| compound | symmetry | system | method | result |
|---|---|---|---|---|
| F4SnSr | P4/nmm | electrons in the conduction band | r2SCAN+SOC | Seebeck coefficient at 300 K (doping 1e+18 per cm³) -577 μV/K; Seebeck coefficient at 300 K (doping 1e+19 per cm³) -379 μV/K; Seebeck coefficient at 300 K (doping 1e+20 per cm³) -182 μV/K; Seebeck coefficient at 300 K (doping 1e+21 per cm³) -31 μV/K |
| Li8Nb2O9 | P-1 | - | DFT-HSE06 | electronic permittivity 3.51; refractive index 1.87; birefringence 0.051; reflectance below the gap 0.092; electronic polarisability 19.5 Å³ per formula unit |
| CaF8Sr3 | I4/mmm | mobile holes (h⁺) | HSE06+SOC | Seebeck coefficient at 300 K (doping 1e+18 per cm³) 809 μV/K; Seebeck coefficient at 300 K (doping 1e+19 per cm³) 611 μV/K; Seebeck coefficient at 300 K (doping 1e+20 per cm³) 414 μV/K; Seebeck coefficient at 300 K (doping 1e+21 per cm³) 230 μV/K |
| Sr2BN2I | P21/m | - | DFT-r2SCAN | rms displacement at 298 K (N, a) 0.120 Å; rms displacement at 298 K (N, b) 0.117 Å; rms displacement at 298 K (N, c) 0.123 Å; rms displacement at 298 K (I, a) 0.127 Å; rms displacement at 298 K (I, b) 0.132 Å; rms displacement at 298 K (I, c) 0.144 Å |
| fcc Cu | - | - | DFT-r2SCAN | rms displacement along one axis at 298 K (Cu) 0.079 Å |
| GeLa3Pd3 | Imm2 | - | DFT-r2SCAN | superconducting gap 0.072 meV; London penetration depth 87 nm; coherence length 750 nm; Sommerfeld coefficient with phonon enhancement 12 mJ/(K² mol of formula units); states of both spins at Fermi level 0.50 per eV per atom; plasma energy 2.8 eV |
| La2SnS5 | Pbam | holes | HSE06+SOC | Seebeck coefficient at 600 K (doping 1e+18 per cm³) 574 μV/K; Seebeck coefficient at 600 K (doping 1e+19 per cm³) 412 μV/K; Seebeck coefficient at 600 K (doping 1e+20 per cm³) 223 μV/K; Seebeck coefficient at 600 K (doping 1e+21 per cm³) 83 μV/K |
| Ag2Si2Yb | I4/mmm | - | DFT-r2SCAN | plasma energy 4.6 eV; root mean square Fermi speed 0.61 ×10⁶ m/s; states of both spins at Fermi level 0.39 per eV per atom; electron phonon coupling lambda 0.15; transport electron phonon coupling 0.16; phonon energy below which half of the transport coupling lies 14 meV |